Computed values

binary-encounter-Bethe (BEB) theory on Hartree-Fock orbitals with an ωB97M-V threshold run on gaseous ClO3F, name: fluorotrioxochlorine (remark: not checked against measurements) finished: maximum total electron-impact ionization cross section = 6.41 Å², incident electron energy at maximum ionization cross section = 114 eV
binary-encounter-Bethe (BEB) theory on Hartree-Fock orbitals with an ωB97M-V threshold run on gaseous BF(OH2), name: aquafluoroboron (remark: not checked against measurements) finished: maximum total electron-impact ionization cross section = 5.03 Å², incident electron energy at maximum ionization cross section = 91 eV
binary-encounter-Bethe (BEB) theory on Hartree-Fock orbitals with an ωB97M-V threshold run on gaseous IrH(CO), name: carbonylhydridoiridium (remark: not checked against measurements; Hartree-Fock's electronic state may differ from DFT's) finished: maximum total electron-impact ionization cross section = 9.80 Å², incident electron energy at maximum ionization cross section = 76 eV
binary-encounter-Bethe (BEB) theory on Hartree-Fock orbitals with an ωB97M-V threshold run on gaseous SnH3, name: tin trihydride finished: maximum total electron-impact ionization cross section = 5.75 Å²
binary-encounter-Bethe (BEB) theory on Hartree-Fock orbitals with an ωB97M-V threshold run on gaseous POBr, name: bromooxophosphorus (remark: not checked against measurements) finished: maximum total electron-impact ionization cross section = 7.85 Å², incident electron energy at maximum ionization cross section = 72 eV
binary-encounter-Bethe (BEB) theory on Hartree-Fock orbitals with an ωB97M-V threshold run on gaseous IF, name: iodine monofluoride (remark: not checked against measurements) finished: maximum total electron-impact ionization cross section = 5.78 Å², incident electron energy at maximum ionization cross section = 69 eV
binary-encounter-Bethe (BEB) theory on Hartree-Fock orbitals with an ωB97M-V threshold run on gaseous LuCl3, name: lutetium trichloride (remark: not checked against measurements; Hartree-Fock's electronic state may differ from DFT's) finished: maximum total electron-impact ionization cross section = 12.7 Å², incident electron energy at maximum ionization cross section = 73 eV
binary-encounter-Bethe (BEB) theory on Hartree-Fock orbitals with an ωB97M-V threshold run on gaseous AsH2(OEt), name: ethoxyarsine (remark: not checked against measurements) finished: maximum total electron-impact ionization cross section = 11.0 Å², incident electron energy at maximum ionization cross section = 74 eV
binary-encounter-Bethe (BEB) theory on Hartree-Fock orbitals with an ωB97M-V threshold run on gaseous GeMe3(NEt2), name: (diethylamino)trimethylgermane (remark: not checked against measurements) finished: maximum total electron-impact ionization cross section = 25.2 Å², incident electron energy at maximum ionization cross section = 73 eV
binary-encounter-Bethe (BEB) theory on Hartree-Fock orbitals with an ωB97M-V threshold run on gaseous Os(OH)2, name: dihydroxoosmium (remark: not checked against measurements; its ionization threshold is unsure; Hartree-Fock's electronic state may differ from DFT's; a ground state's spin is unsure) finished: maximum total electron-impact ionization cross section = 8.89 Å², incident electron energy at maximum ionization cross section = 84 eV
binary-encounter-Bethe (BEB) theory on Hartree-Fock orbitals with an ωB97M-V threshold run on gaseous SeH(NH2), name: amidohydridoselenium (remark: not checked against measurements) finished: maximum total electron-impact ionization cross section = 7.10 Å², incident electron energy at maximum ionization cross section = 66 eV
binary-encounter-Bethe (BEB) theory on Hartree-Fock orbitals with an ωB97M-V threshold run on gaseous SO(OH)2, name: sulfurous acid finished: maximum total electron-impact ionization cross section = 7.16 Å²